First-principles data

An iron dopant on a manganese site (Fe(Mn)) in manganese diboride in P6/mmm, no. 191 (1 of 8 replaced) was studied in GGA-PBE (remark: not the ground state), where its energy of substitution equals 0.70 eV. A carbon dopant on a nitrogen site (C(N)) (site 3 of 6) in gallium aluminum nitride (GaAlN₂) in P1, no. 1 (1 of 12 replaced) was studied in r²SCAN, where its energy of substitution equals 4.67 eV. Within r²SCAN, an indium dopant on a cadmium site (In(Cd)) in cadmium mercury sulfide (CdHg₂S₃) in P3m1, no. 156 (1 of 4 replaced) (remark: doubtful: it includes the strain energy of another functional's geometry) is found to have an energy of substitution of 0.35 eV. Within r²SCAN, a cadmium dopant on an aluminum site (Cd(Al)) in Co-Cu-Al compound CoCuAl₂ in P4/mmm, no. 123 (1 of 16 replaced) (remark: doubtful: it includes the strain energy of another functional's geometry) is found to have an energy of substitution of 1.08 eV. Within PET-MAD-S 1.6 (machine-learned potential), a bismuth dopant on a germanium site (Bi(Ge)) (next to 2 Ge and 2 Si) in SiGe in Pmma, no. 51 (1 of 16 replaced) is found to have an energy of substitution of 1.43 eV. A tungsten dopant on a vanadium site (W(V)) (5-fold site) in aluminum vanadium carbide (AlVC₂) in P3m1, no. 156 (1 in every 8, with +2% equibiaxial strain parallel to (0001) in the ordered crystal's frame) was studied in GGA-PBEsol, where its energy of substitution equals 0.42 eV. A gallium dopant on a silicon site (Ga(Si)) (next to 4 Co, 2 Ni and 2 Si) in cobalt nickel silicide (CoNiSi₂) in Pmc2₁, no. 26 (1 of 16 replaced) was studied in MACE-MPA-0 (machine-learned potential), where its energy of substitution equals 0.79 eV. A tantalum dopant on a hafnium site (Ta(Hf)) in hafnium vanadium oxide (HfVO₄) in Cmmm, no. 65 (1 of 4 replaced) was studied in GGA-PBE (remark: doubtful: it includes the strain energy of another functional's geometry), where its energy of substitution equals 1.19 eV. A phosphorus dopant on a sulfur site (P(S)) in cubic zinc sulfide (1 of 16 replaced) was studied in GGA-PBEsol (remark: doubtful), where its energy of substitution equals 2.41 eV. Within LAK, an arsenic dopant on a selenium site (As(Se)) in Pb₂SSe in Pmmn, no. 59 (1 of 8 replaced) (remark: doubtful: it includes the strain energy of another functional's geometry) is found to have an energy of substitution of 1.99 eV. Within GGA-PBEsol, a manganese dopant on an iron site (Mn(Fe)) in Sc-Ta-Fe compound ScTaFe₂ in Fm3̄m, no. 225 (1 of 16 replaced) is found to have an energy of substitution of 0.21 eV. A phosphorus dopant on a sulfur site (P(S)) in SnZrSSe₃ in P3m1, no. 156 (1 of 4 replaced) was studied in PET-OMAD-S+D3(BJ) (machine-learned potential), where its energy of substitution equals 2.39 eV. Within GGA-PBE, a tantalum dopant on an iridium site (Ta(Ir)) in calcium iridate in Cmcm, no. 63 (1 of 6 replaced) (remark: doubtful: it includes the strain energy of another functional's geometry) is found to have an energy of substitution of -6.92 eV. Ti substituting for Ga (site 3 of 6) in Ga3AsSb2 in Pm (1 in 12) was studied in r²SCAN (remark: doubtful: it includes the strain energy of another functional's geometry), where its energy of substitution equals 1.12 eV. Within SevenNet-0 (machine-learned potential), a lead dopant on a germanium site (Pb(Ge)) in MoGeSi in I4mm, no. 107 (1 of 9 replaced) is found to have an energy of substitution of 2.43 eV. Within GGA-PBEsol, a silicon dopant on a germanium site (Si(Ge)) in iridium palladium germanide (IrPdGe) in P4/nmm, no. 129 (1 of 8 replaced) is found to have an energy of substitution of -0.92 eV. A tin dopant on an aluminum site (Sn(Al)) in MoSi2-type AlCr₂ (1 of 9 replaced) was studied in MACE-MPA-0 (machine-learned potential), where its energy of substitution equals 1.27 eV. Within GGA-PBEsol, a sulfur dopant on an iodine site (S(I)) in RbCs₃Br₂I₂ in R3̄m, no. 166 (1 of 8 replaced) is found to have an energy of substitution of 2.89 eV. Within r²SCAN, a thallium dopant on a tin site (Tl(Sn)) in lead tin sulfide (Pb₃SnS₄) in P4/mmm, no. 123 (1 of 4 replaced) is found to have an energy of substitution of -0.04 eV. A germanium dopant on a silicon site (Ge(Si)) (site 3 of 4) in platinum palladium silicide (Pt₃PdSi₄) in Pm, no. 6 (1 of 16 replaced) was studied in GGA-PBEsol, where its energy of substitution equals 0.45 eV. An aluminum dopant on a cobalt site (Al(Co)) in cobalt nickel titanium oxide (CoNiTi₂O₆) in R3, no. 146 (1 of 4 replaced) was studied in GGA-PBE, where its energy of substitution equals -4.67 eV. Within GGA-PBE, a gallium dopant on a tin site (Ga(Sn)) in tin germanide (SnGe₅) in P3m1, no. 156 (1 of 4 replaced) is found to have an energy of substitution of -0.20 eV. Ta substituting for Zr in Hf3ZrN4 in P4/mmm (1 in 4) was studied in r²SCAN, where its energy of substitution equals 1.89 eV. A tungsten dopant on a tin site (W(Sn)) in ReSnS₃Se in P3m1, no. 156 (1 of 4 replaced) was studied in SCAN (remark: doubtful: it includes the strain energy of another functional's geometry), where its energy of substitution equals -1.05 eV. A germanium dopant on a silicon site (Ge(Si)) in willemite-II silicon nitride (1 of 12 replaced) was studied in PBE+D3 (remark: doubtful: it includes the strain energy of another functional's geometry), where its energy of substitution equals 2.47 eV. Within PET-OMat-S+D3(BJ) (machine-learned potential), a nitrogen dopant on a sulfur site (N(S)) in Mg₄SSeTe₂ in Amm2, no. 38 (1 of 4 replaced) is found to have an energy of substitution of 2.41 eV. An oxygen dopant on a nitrogen site (O(N)) (site 2 of 3) in Hf₃CN₂ in P2/m, no. 10 (1 of 8 replaced) was studied in r²SCAN, where its energy of substitution equals -1.01 eV. Within PBE+D3, an arsenic dopant on a sulfur site (As(S)) (site 2 of 3) in Cd₆S₅Se in P3̄m1, no. 164 (1 of 15 replaced) (remark: doubtful: it includes the strain energy of another functional's geometry) is found to have an energy of substitution of 1.94 eV. Within r²SCAN, a germanium dopant on a gallium site (Ge(Ga)) in indium gallium aluminum nitride (InGaAl₂N₄) in P4̄2m, no. 111 (+1% biaxial strain in the (001) plane, 1/4 doping) (remark: doubtful) is found to have an energy of substitution of 2.34 eV. Within DFT-LDA, a zinc dopant on a silicon site (Zn(Si)) in Mo₅B₂Si in Fmmm, no. 69 (1 of 4 replaced) (remark: doubtful: it includes the strain energy of another functional's geometry) is found to have an energy of substitution of 1.39 eV. A cadmium dopant on an indium site (Cd(In)) in scandium copper indium oxide (ScCu₂InO₄) in P3̄m1, no. 164 (-1% biaxial strain in the (0001) plane, 1/4 doping) was studied in SevenNet-0+D3(BJ) (machine-learned potential), where its energy of substitution equals 1.61 eV. Within GGA-PBE, a zinc dopant on an aluminum site (Zn(Al)) (next to 4 P) in Al₂In₂P₃As in Pmm2, no. 25 (1 of 8 replaced) (remark: doubtful) is found to have an energy of substitution of 1.28 eV.